Computed values

## In2B2PAs3 (Cm)
HSE12s results
calculated band-gap energy: 0.38 eV

## CaAl2Se4, film, in (100) orientation,, thickness: approx. 7 Å, indexing: ordered cell, substitution: S for outermost Se
DFT-LDA results
conduction band minimum below the vacuum level: 3.47 eV

## Sc5PAs4 (Immm, #71)
GAM results
N(E) within ~0.4 eV of EF: 0.171 states/eV per atom

## CaYNi2As2 (P-3m1)
r2SCAN meta-GGA results
N(E) within ~0.4 eV of EF: 0.486 states/eV per atom

## Pb5SnS6 (P2/m), (110) surface, 3.6 Å film
r2SCAN meta-GGA results
ionization potential: 4.11 eV

## Y2AuSi2 (P4/mbm, #127)
BLYP results
remark: doubtful: it includes the strain energy of another functional's geometry
formation energy from the elements: -0.70 eV atom⁻¹

## In2S5 (C2/m, #12)
r2SCAN+D3(BJ) results
calculated band-gap energy: 1.29 eV

## VCoAs, film, in (110) orientation,, thickness: approx. 8 Å, indexing: ordered cell
DFT (PBEsol) results
ionization potential: 4.82 eV

## BaSn3, film, in (0001) orientation,, approximately 8 Å thick, with Pb on the outermost Sn sites
rVV10 results
remark: doubtful
N(E) within ~0.2 eV of EF: 0.774 states/eV per atom

## TiV3C2P2 (P3m1, #156), S substituting for P (next to 3 Ti and 3 V), 1 of 8 replaced
optB88-vdW results
N(E) within ~0.4 eV of EF: 0.429 states/eV per atom

## tritin tetroxide (P2_1/c, #14), Ag substituting for Sn (3-fold site), 1 of 12 replaced
HSE06 hybrid DFT results
remark: doubtful: it includes the strain energy of another functional's geometry
ΔE_sub: 3.77 eV

## La2Cu2P3 (P-1, #2), S substituting for P (8-fold site), 1 of 12 replaced
DFT (PBEsol) results
N(E) within ~0.4 eV of EF: 0.296 states/eV per atom

## InAl4N5 (Imm2), neutral N vacancy (next to 3 Al and 1 In), 50-atom cell, from the pure elements
DFT (PBEsol) results
defect formation energy: 4.42 eV

## TiMo8 (I4/mmm, #139), neutral Mo vacancy (next to 6 Mo and 2 Ti), 27 atoms per supercell
DFT (PBEsol) results
N(E) within ~0.4 eV of EF: 0.722 states/eV per atom

## antimony sulfobromide (C2/m, #12), neutral Sb antisite on the S site, 36-atom cell, μi = μi(pure element)
rVV10 results
defect formation energy: 1.81 eV

## InGaPAs (P-4m2, #115), Ge substituting for P (next to 4 In), 1 of 8 replaced
r2SCAN meta-GGA results
a: 4.067 angstrom
cell length c: 11.77 angstrom
⟨dNN⟩ (dopant site, 4-fold coordination): 2.586 angstrom
lattice volume change on a per-atom basis: 0.655 %

## PdNi2Sn (P4/mmm, #123), In substituting for Sn, In doping level: 25%
r2SCAN+rVV10 results
N(E) within ~0.4 eV of EF: 0.847 states/eV per atom

## PbAl2ZrO6 (P-3m1), (11-20) surface, 5.2 Å film
WC results
ionization potential: 4.69 eV

## MgNbCo2, film, in (110) orientation,, ~11 Å thick
DFT (PBEsol) results
calculated band-gap energy: 0.00 eV

## MnFe9Co2 (P4/mmm, #123), Cu substituting for Fe (site 4 of 4), 1 of 18 replaced
DFT (PBEsol) results
N(E) within ~0.4 eV of EF: 1.007 states/eV per atom
near-EF spin polarization: 12.64 %
total spin magnetic moment of the cell: 47.81 Bohr magnetons
largest on-site spin moment: 2.564 Bohr magnetons

## TaGaOBr2Cl2 (P1)
rev-vdW-DF2 results
remark: doubtful
electron effective mass m*: 0.88 m₀

## Sc2MoSi2 (P4/mbm, #127)
HSE06 hybrid DFT results
N(E) within ~0.2 eV of EF: 0.378 states/eV per atom

## Ga3Al4BN8 (Cm, #8), neutral B self-interstitial, 48 atoms per supercell
EV93 results
total spin magnetic moment of the cell: 1 Bohr magnetons
largest on-site spin moment: 0.274 Bohr magnetons

## HfTiNi2Si2(11-20) surface (R3m, #160), t_film = 7.9 Å
GAM results
conduction band minimum below the vacuum level: 3.91 eV